Simulation summary

With LDA+U, we obtain for Na2FeGeS4 in C2 (up-up-down magnetic order) a magnetic moment per atom of 0.17 μ_B/atom. Calculations on BeZnTe2 in P-4m2 (+0.75% biaxial strain in the (001) plane) with PET-OMat-S+D3(BJ) (machine-learned potential) yield a strain energy of 0.697 meV/atom and an average in-plane stress (tensile positive) of 0.577 GPa. With PET-MAD-S 1.6 (machine-learned potential), we obtain for W4Nb5 in P-3m1 a ΔH_f of -0.02 eV atom⁻¹. With r²SCAN-L, we obtain for HfFeRhTl in F-43m a density of states N(E) averaged over approximately E_F ± 0.2 eV of 0.331 states/eV per atom and a mean carrier speed at the Fermi energy of 2.393 10⁵ m/s.